Calculated properties

When Fe5Co4 in I4/mmm is calculated with r²SCAN (remark: 60% if the elements aren't told apart), the percentage area of the main crystallographic form in the equilibrium habit is 37 %. We ran r²SCAN on a (001)-oriented surface of Cu7Ag3 in P4/mmm, no. 123 and found that its surface energy is 1.00 J m-2. We ran r²SCAN on Ti2Cu3 in P4/nmm, no. 129 and found that its net spin moment is 0.00 μ_B/atom. Experiment gives Fe2O3 (α (hematite), R-3c) a density of 5.26 g/cm³. When Rh2O3(II)-type Fe2O3 in Pbcn is calculated with r²SCAN+U, the density is 5.38 g/cm^3 and the energy above the lowest-energy combination of other phases is 58 meV per atom.